Calculated properties

zircon (ZrSiO4), hydrogen–hydrogen defect pair (H_i–H_i), charge +1, spin 1/2, about C1 symmetry, nucleus: Zr with 8 O at 2.16 to 2.49 Å, with the most spin | HSE06 (remark: hardly checked against measurements for such a metal; this charge is never the stable one; much of the isotropic part may be the PAW potential's error; the isotropic part is numerically unsure by about 3 MHz; the orbital term is left out, and may be large; the isotropic part lacks core polarization) | isotropic ⁹¹Zr HFCC 157 MHz
HfZrO4 (HZO) (space group Pc), tantalum–scandium defect pair (Ta_Hf–Sc_Hf), polar orthorhombic phase, Hf and Zr in alternate (001) planes, charge -1, spin 1/2, about C1 symmetry, nucleus: Zr with 7 O at 2.04 to 2.26 Å, 3.44 Å from the atom with the most spin | HSE06 (remark: hardly checked against measurements for such a metal; the isotropic part is numerically unsure by about 3 MHz; the isotropic part lacks core polarization) | isotropic ⁹¹Zr HFCC -8.85 MHz
monoclinic zirconium oxide (space group P2_1/c), tantalum–aluminum defect pair (Ta_Zr–Al_Zr), charge +1, spin 1/2, about C1 symmetry, nucleus: Zr with 7 O at 2.04 to 2.36 Å, 2.36 Å from the atom with the most spin | HSE06 (remark: a lower, rearranged state exists; the isotropic part is numerically unsure by about 3 MHz; the isotropic part lacks core polarization) | isotropic ⁹¹Zr HFCC 8.72 MHz
monoclinic hafnium dioxide (space group P2_1/c), zirconium–tantalum defect pair (Zr_Hf–Ta_Hf), charge 0, spin 1/2, about C1 symmetry, nucleus: Zr with 7 O at 2.04 to 2.28 Å, part of the defect, 3.4 Å from the atom with the most spin | PBEsol on HSE06 geometries (remark: hardly checked against measurements for such a metal; the isotropic part is numerically unsure by about 3 MHz; the isotropic part lacks core polarization) | isotropic ⁹¹Zr HFCC 9.01 MHz